Calculated properties

YZr5Zn6 in Immm, neutral Zr vacancy (site 1 of 3), 24-atom cell, from the pure elements; HSE06 (remark: doubtful: it includes the strain energy of another functional's geometry); defect formation energy 2.0 eV
AuSiAs in P1, neutral Si vacancy, 36-atom cell, from the pure elements; BLYP (remark: doubtful: it includes the strain energy of another functional's geometry); defect formation energy 1.4 eV
Cd2In2O5 (cadmium indium oxide) in R3m, neutral vacancy on the indium sublattice (V_In) (5-fold site), 36-atom cell, chemical potentials of the pure elements; SevenNet-0+D3(BJ) (machine-learned potential); defect formation energy 7.2 eV
In6GaPAs6 in R3m, neutral O interstitial, 42-atom cell, from the pure elements; HSE06 (remark: doubtful: it includes the strain energy of another functional's geometry); defect formation energy -0.7 eV
In4GaAlP6 (indium gallium aluminum phosphide) in P3m1, neutral vacancy on the indium sublattice (V_In) (site 1 of 4), 48-atom cell, chemical potentials of the pure elements; PET-OMat-S (machine-learned potential); defect formation energy 3.6 eV
Sr4Bi2O in P21/m, neutral Sr vacancy (site 2 of 3), 28-atom cell, from the pure elements; vdW-DF-C09 (remark: doubtful: it includes the strain energy of another functional's geometry); defect formation energy 4.0 eV
Ca2VO3 (calcium vanadium oxide) in Immm, neutral vacancy on the oxygen sublattice (v_O) (site 2 of 2), 36-atom cell, chemical potentials of the pure elements; r2SCAN+D3(BJ) (remark: doubtful: it includes the strain energy of another functional's geometry); defect formation energy 6.7 eV
intermetallic MgTiGa2 in P4/mmm, neutral titanium-on-gallium antisite (Ti_Ga), 32-atom cell, chemical potentials of the pure elements; SevenNet-0 (machine-learned potential) (remark: doubtful: it relaxed to a cell whose proportions differ from the given one's by over 8%); defect formation energy 0.8 eV
HfZrTi2Si8 (hafnium zirconium titanium silicide) in Pm, neutral vacancy on the titanium sublattice (V_Ti) (site 2 of 2), 24-atom cell, chemical potentials of the pure elements; optB88-vdW (remark: doubtful: it includes the strain energy of another functional's geometry); defect formation energy 2.9 eV
Zn5Hg3S6Se2 in P3m1, neutral vacancy on the selenium sublattice (V_Se) (site 1 of 2), 48-atom cell, chemical potentials of the pure elements; HSE06 (remark: doubtful: it includes the strain energy of another functional's geometry); defect formation energy 0.7 eV
WNiLaNaO6 in P2_1/m, neutral vacancy on the oxygen sublattice (V_O) (site 4 of 4), 40-atom cell, chemical potentials of the pure elements; r2SCAN (remark: doubtful: it includes the strain energy of another functional's geometry); defect formation energy 5.6 eV
MgHg5SeTe5 in P1, neutral Hg vacancy (site 3 of 5), 36-atom cell, from the pure elements; rev-vdW-DF2 (remark: doubtful: it includes the strain energy of another functional's geometry); defect formation energy 1.3 eV
ScAg2Sb (scandium silver antimonide) in P4/mmm, neutral vacancy on the antimony sublattice (V_Sb), 32-atom cell, chemical potentials of the pure elements; PBEsol; defect formation energy 2.6 eV
Cs2TaBr6 (cesium tantalum bromide) in Fm-3m, neutral oxygen interstitial (O_i), 36-atom cell, chemical potentials of the pure elements; MACE-MPA-0 (machine-learned potential); defect formation energy -2.5 eV
intermetallic CaPtGa in P-6m2, neutral vacancy on the platinum sublattice (V_Pt), 36-atom cell, chemical potentials of the pure elements; HSE06 (remark: doubtful: it includes the strain energy of another functional's geometry); defect formation energy 2.3 eV
intermetallic K8Na3Tl13 in R-3m, neutral vacancy on the thallium sublattice (V_Tl) (next to 5 K, 1 Na and 6 Tl), 24-atom cell, chemical potentials of the pure elements; PET-OMAD-S (machine-learned potential); defect formation energy 0.8 eV
ordered MoSe1.5Te0.5 in R3m, neutral vacancy on the selenium sublattice (V_Se) (site 1 of 3), 24-atom cell, chemical potentials of the pure elements; SOGGA11 (remark: doubtful: it includes the strain energy of another functional's geometry); defect formation energy 2.6 eV
Ga8P7As in P1, neutral Ga vacancy (site 5 of 8), 32-atom cell, from the pure elements; LDA (remark: doubtful: it includes the strain energy of another functional's geometry); defect formation energy 4.4 eV
intermetallic Nb6NiAu in Pm-3, neutral vacancy on the gold sublattice (V_Au), 32-atom cell, chemical potentials of the pure elements; vdW-DF-cx (remark: doubtful: it includes the strain energy of another functional's geometry); defect formation energy 3.6 eV
Pd2P in P31m, neutral Pd vacancy (4-fold site), 27-atom cell, P-rich; AM05 (remark: doubtful: it includes the strain energy of another functional's geometry); defect formation energy 0.4 eV
intermetallic Ta6PtSn in Pm-3, neutral vacancy on the platinum sublattice (V_Pt), 32-atom cell, chemical potentials of the pure elements; LAK (remark: doubtful: it includes the strain energy of another functional's geometry); defect formation energy 5.4 eV
Ga2GeBi in I-42d, neutral Ge vacancy, 32-atom cell, from the pure elements; HSE06 (remark: doubtful: it includes the strain energy of another functional's geometry); defect formation energy 1.7 eV
Sr2PtZn7 in P-4m2, neutral Xe interstitial, 30-atom cell, from the pure elements; optB88-vdW (remark: doubtful: it includes the strain energy of another functional's geometry); defect formation energy 6.8 eV
TeAs2 in P-3m1, neutral vacancy on the tellurium sublattice (V_Te) (3-fold site), in the tellurium-rich limit, using a cell of 63 atoms; HSE06+D3(BJ) (remark: doubtful: it includes the strain energy of another functional's geometry); defect formation energy 1.8 eV
Mg4Ag3Ge (magnesium silver germanide) in R-3m, neutral vacancy on the germanium sublattice (V_Ge), 32-atom cell, chemical potentials of the pure elements; PET-OMAD-S (machine-learned potential); defect formation energy 0.6 eV
Mg3Cd3Zn2O8 in Amm2, neutral Cd vacancy (site 1 of 2), 32-atom cell, from the pure elements; PET-OMat-S (machine-learned potential); defect formation energy 3.1 eV
TaWSi4 (tantalum tungsten silicide) in C2/m, neutral vacancy on the silicon sublattice (V_Si) (next to 5 Si, 2 Ta and 3 W), 36-atom cell, chemical potentials of the pure elements; HSE06 (remark: doubtful: it includes the strain energy of another functional's geometry); defect formation energy 3.2 eV
Sr3Ag2Ga7 in C2/m, neutral Ga vacancy (7-fold site), 36-atom cell, from the pure elements; BLYP (remark: doubtful: it includes the strain energy of another functional's geometry); defect formation energy 0.4 eV
CaMg4Rh in Pmma, neutral Mg-on-Rh antisite, 24-atom cell, from the pure elements; PET-OMAD-S (machine-learned potential); defect formation energy 1.9 eV
Nb6Mn3O11 (niobium manganese oxide) in P-3m1, neutral vacancy on the niobium sublattice (V_Nb), 40-atom cell, chemical potentials of the pure elements; HSE06 (remark: not the ground state; doubtful: it includes the strain energy of another functional's geometry); defect formation energy 3.8 eV
HCuOF in P2_1/c, neutral vacancy on the oxygen sublattice (V_O), 32-atom cell, chemical potentials of the pure elements; TM (remark: doubtful: it includes the strain energy of another functional's geometry); defect formation energy 3.6 eV
V2Mo2Se7Te in Cm, neutral vanadium self-interstitial, 24-atom cell, chemical potentials of the pure elements; rVV10 (remark: doubtful: the cells may differ in a second way, such as a distortion that only some of them made, so their differences needn't come from the stated change); defect formation energy 0.8 eV